DFT results

1. cubic trinickel silicide (space group Pm-3m): optB86b-vdW on r2SCAN geometries formation energy from the elements -0.45 eV per atom [expt.: formation enthalpy = -149 kJ/mol (298 K)]
2. TiTaN2 (space group I41/amd): RPBE on rescaled r2SCAN geometries formation energy from the elements -1.12 eV per atom